Computed values

| Compound | Symmetry | Method | Magnetic moment [μB/atom] |
|---|---|---|---|
| Ba15SrTi16O48 | Imm2, no. 44 | r2SCAN+rVV10 | 0.00 |
| Hg2AuSbF6 | P312 | r2SCAN+rVV10 | 0.00 |